DFT results

crystal	space group	system	functional	surface energy σ [J m-2]
Ti3Ru(110) surface	#225	4.4-Å-thick slab	GGA-PBEsol	2.06